DFT results

[HSE] La3Pd4Si4 (Immm): volume = 20.4 Å³/atom
[GGA-PBEsol] barium strontium chloride (Ba₂SrCl₆) (P6̄2m): volume = 26.7 Å³/atom